Lu₂H₅ (R3̄m, #166) by r2SCAN+rVV10 -> width of the clear window above the lowest plasmon 0.10 eV, width of the hyperbolic range of photon energy 0.13 eV, chroma C* 0.00, lightness L* 67, redness a* 0.00, yellowness b* 0.00
PdBa₂Te₄ (Immm, #71) by r2SCAN+rVV10 -> width of the clear window above the lowest plasmon 0.16 eV, width of the hyperbolic range of photon energy 1.20 eV, chroma C* 3, lightness L* 64, redness a* 3, yellowness b* -1